Formula; Symmetry; System; Method; Remark; Result
chlorine solute at the Σ11[1-10](332) symmetrical tilt grain boundary in face-centered cubic copper; -; Γ = 1/1.20 atoms/nm²; r2SCAN; not checked against measurements; free-surface segregation energy from a substitutional site in bulk Cu (negative if bound) (solute left where the cleavage finds it) -3.02 eV
B20 CoSi; P213; Ta on Co's site; r2SCAN; not checked against measurements; "relaxation volume 14.6 Å³; local moment on the solute 0.6 μB; change in the total moment from the defect 4.3 μB; slope of the formation energy with tensile biaxial strain in the (001) plane -278 meV/%; slope of the formation energy with tensile strain under uniaxial stress along [100] -100 meV/%"
CF3CHO⁺ → CF3⁺ + HCO (gas phase); -; parent molecule: trifluoroacetaldehyde; ωB97M-V//ωB97X-D3(BJ); not checked against measurements; dissociation energy at 0 K 1.45 eV
Ce-doped polar orthorhombic HfO2 (Pca2₁) with Ce on 6.25% of cation sites; -; zero stress, one Hf30Ce2O64 SQS supercell, coherent switching, oxygen moving across the cation planes, Pbcm pathway; PBEsol; "the same calculation in r2SCAN+rVV10 missed its lab check; real films switch at far lower fields"; "intrinsic coercive field from the path's steepest slope (forward) 18.8 MV/cm; intrinsic coercive field from the path's steepest slope (backward) 18.8 MV/cm"
slab of Si(100)-(2×1) with one NH2 and one H bonded to every dimer, NH2 lining one side of the row and H the other; -; etch step (*Si)2(*SiH)Si(NH2) + HF(g) → (*Si)2(*SiH)SiF + NH3(g) (HF replacing NH2), supercell cross-section 1.18 nm²; transition-state theory on rev-vdW-DF2//r2SCAN+rVV10; r2SCAN+rVV10 missed its lab check on barriers; "log10 of the rate of crossing the barrier in s⁻¹ (from the gas at 1 Torr, per free site, 600 °C) 4.1; log10 of the rate constant of crossing the barrier in s⁻¹ (from the adsorbed state, 25 °C) 6.1; log10 of the rate constant of crossing the barrier in s⁻¹ (from the adsorbed state, 250 °C) 8.8; log10 of the rate constant of crossing the barrier in s⁻¹ (from the adsorbed state, 600 °C) 10.3"
the gas-phase ligand exchange MoO2F2 + Si2H6 → MoH(O)2F + SiH3SiH2F; -; -; ωB97M-V//ωB97X-D3(BJ); not checked against measurements; "reaction enthalpy at 298 K 4.1 kJ/mol; Gibbs energy of reaction at 100 °C and 1 bar -4.6 kJ/mol; Gibbs energy of reaction at 200 °C and 1 bar -6.6 kJ/mol; Gibbs energy of reaction at 300 °C and 1 bar -8.6 kJ/mol; Gibbs energy of reaction at 400 °C and 1 bar -10.6 kJ/mol"
gaseous RhH(OH)Cl(PF3)2; -; -; ωB97X-D3(BJ); a species has a lower, rearranged form; dipole moment 3.96 D
monoclinic HfO2; -; Fe substituting for Hf (Fe_{Hf}), total spin moment of 6 μB in the +2 charge state and 5 μB in the +1 charge state; DD-r2SCAN + one-dimensional multiphonon theory with HSE06 coupling; "the same atoms are lower as another defect; the spin is unsure; the host also self-traps holes; from an extrapolated curve; such values missed their lab check badly, and real capture can be far faster"; direct multiphonon capture cross-section at 300 K (hole capture at charge +1) 6.7e-18 cm²